zinc-blende GaP in F-43m, No. 216, As atom occupying a Ga lattice site (AsGa), charge -1, spin 1/2, about C3v symmetry, nucleus: P with 4 Ga at 2.36 to 2.37 Å, 3.68 Å from the atom with the most spin, mean of 3 alike by PBEsol on HSE06 geometries (remark: a mean over unlike nuclei or directions; the isotropic part lacks core polarization; in a test radical the isotropic part was over 25% off the all-electron value) → A_iso(³¹P) 28.9 MHz, ³¹P dipolar HFC A_dip (A∥ = A_iso + 2A_dip) 1.53 MHz
4H-SiC, P–B complex (PC–BC), 4H polytype, charge +1, spin 1/2, on the quasi-cubic site of C and the quasi-cubic site of C, about C1 symmetry, nucleus: P with 4 Si at 2.15 to 2.17 Å, part of the defect, 3.02 Å from the atom with the most spin by DD-PBE0 on HSE06 geometries (remark: the isotropic part lacks core polarization) → A_iso(³¹P) 69.0 MHz, ³¹P dipolar HFC A_dip (A∥ = A_iso + 2A_dip) 37.9 MHz
cubic InP in F-43m, No. 216, vacancy–N complex (VP–NP), charge 0, spin 1/2, about C1 symmetry, nucleus: P with 4 In at 2.54 to 2.58 Å, 6.64 Å from the atom with the most spin by HSE (remark: this charge is never the stable one; the isotropic part lacks core polarization) → A_iso(³¹P) 69.7 MHz, ³¹P dipolar HFC A_dip (A∥ = A_iso + 2A_dip) 7.19 MHz